First-principles data

| crystal | space group | functional | ΔH_f [eV per atom] |
|---|---|---|---|
| LaZr₂ | Cmcm | r2SCAN meta-GGA | 0.11 |
| Mg₆In₅Bi | Cmmm | r2SCAN meta-GGA | -0.12 |
| LaZn2Si2 | P4/mmm | r2SCAN meta-GGA | -0.42 |
| NdPd₂Si₂ | I4/mmm | r2SCAN meta-GGA | -0.98 |
| InHfS2 | R-3m | r2SCAN meta-GGA | -1.30 |
| KBa3NpS6 | R-3c | r²SCAN+rVV10 | -2.10 |
| Ba₂CdIrO₆ | Fm-3m | r2SCAN meta-GGA | -1.94 |
| TiNb₂Zn | P4mm | r2SCAN meta-GGA | -0.07 |
| C₁₃H₁₂N₂O₄ | P2₁ | r²SCAN+rVV10 | -0.22 |
| ThCr2Si2-type KNi₂Se₂ | - | r2SCAN meta-GGA | -0.63 |
| HfAuZn₂ | Cmcm | r2SCAN meta-GGA | -0.33 |
| KTlHfF₆ | P-31c | r2SCAN meta-GGA | -3.40 |